| Formula | System | Theory | Remark | Result |
|---|---|---|---|---|
| Sb-doped InGaZnO4 (R3m, 4% of Zn sites, 4.9×10²⁰ cm⁻³) | crystal with Ga and Zn in separate layers, periodic array of neutral dopants, at the undoped r2SCAN lattice, site symmetry m, no spin-orbit coupling | r²SCAN | not checked against measurements | shift on doping of the lowest level into which the conduction band edge splits -0.719 eV; spectral weight of the lowest level into which the conduction band edge splits 32 %; shift on doping of the second-lowest level into which the conduction band edge splits 0.267 eV; spectral weight of the second-lowest level into which the conduction band edge splits 67 % |
| Sb-substituted 2H-MoSe2 (P63/mmc, 6.25% of the Se sublattice, 2.0×10²¹ dopants/cm³) | bulk layered crystal, periodic array of neutral dopants, at the undoped r2SCAN+rVV10 lattice, no spin-orbit coupling | r2SCAN on r2SCAN+rVV10 geometries | not checked against measurements | shift on doping of the lowest level into which the conduction band edge splits (minority spin) 0.038 eV; spectral weight of the lowest level into which the conduction band edge splits (minority spin) 86 %; shift on doping of the second-lowest level into which the conduction band edge splits (minority spin) 0.178 eV; spectral weight of the second-lowest level into which the conduction band edge splits (minority spin) 8 % |
| InAlP2:S (space group P-4m2) with S substituting 3.12% of P, [S_P] = 6.8×10²⁰ cm⁻³ | ordered alloy, periodic array of neutral dopants, at the undoped r2SCAN lattice, no spin-orbit coupling | TASK on r2SCAN geometries | not checked against measurements | shift on doping of the lowest level into which the conduction band edge splits -0.141 eV; spectral weight of the lowest level into which the conduction band edge splits 44 %; shift on doping of the second-lowest level into which the conduction band edge splits 0.006 eV; spectral weight of the second-lowest level into which the conduction band edge splits 50 % |